First-principles data

compound  symmetry  system  functional  remark  result
isolated neutral Se–Tl atom pair  -  lowest-energy electronic state found  scalar-relativistic r2SCAN  -  E_HOMO at R = 0.8 Å -2.29 eV; E_HOMO at R = 0.9 Å -2.43 eV; E_HOMO at R = 1 Å -2.73 eV; E_HOMO at R = 1.1 Å -3.12 eV; E_HOMO at R = 1.2 Å -3.52 eV; E_HOMO at R = 1.3 Å -3.89 eV
CdS  P63mc  I on S's site at the I2 stacking fault on (0001), charge +1  HSE06 on r2SCAN geometries  not checked against measurements  dopant segregation energy at the site closest to the fault plane, taken from the side of the polar fault with the lower dopant energy, negative values meaning segregation is favored 0.007 eV; minimum segregation energy over sites near the planar fault, for the side of the polar fault on which the defect has the lower energy, negative if bound to the fault -0.002 eV